{"formula": "SrTl", "sg": "Pm-3m", "xc": "r²SCAN", "density of states within about 0.2 eV of the Fermi level [states/eV per atom]": 0.524, "mean Fermi velocity [10⁵ m/s]": 8.724}
{"formula": "NbCrTe5", "sg": "P21/m", "case": "(010) face, 9.3 Å film", "xc": "HISS", "magnetic moment [μB per atom]": 0.49}
{"formula": "chromium mononitride", "sg": "P63/mmc", "case": "(11-20) face, 6.6 Å film", "xc": "GGA-PBEsol", "remark": "doubtful", "work function [eV]": 4.43}
{"formula": "CoNi2Sn4", "sg": "R-3m", "case": "Zn_Ni defect, 1 in 8", "xc": "SOGGA", "remark": "doubtful: it includes the strain energy of another functional's geometry", "substitution energy [eV]": 0.72}
{"formula": "BaAu4As2", "sg": "C2/m", "case": "(010) face, 13.2 Å film", "xc": "AM05", "density of states within about 0.2 eV of the Fermi level [states/eV per atom]": 0.200}
{"formula": "epsilon-nickel nitride", "case": "(11-20) face, 11.4 Å film", "xc": "HSE", "remark": "doubtful: it includes the strain energy of another functional's geometry", "surface energy [J/m²]": 1.90}
{"formula": "NbMn4P2", "sg": "P42/mnm", "case": "(001) face, 3.6 Å film", "xc": "r²SCAN", "surface energy [J/m²]": 2.69}
{"formula": "ilmenite-type sodium manganese trichloride", "case": "neutral V_Mn defect, 30-atom cell", "xc": "GGA-PBEsol", "net spin moment of the cell [μB]": 23, "largest spin moment on one atom [μB]": 4.449}